| crystal | space group | functional | result |
|---|---|---|---|
| RbSrBi | P4/nmm | G0W0@r2SCAN (with r2SCAN's spin-orbit coupling added) | computed minimum direct band gap (G0W0+SOC) 1.41 eV; computed energy difference between the lowest direct and fundamental quasiparticle gaps (G₀W₀ including spin–orbit coupling) 0.00 eV |
| KPtIn3 (001) surface | P4/nmm | r2SCAN+rVV10 | surface formation energy 0.16 J/m2 |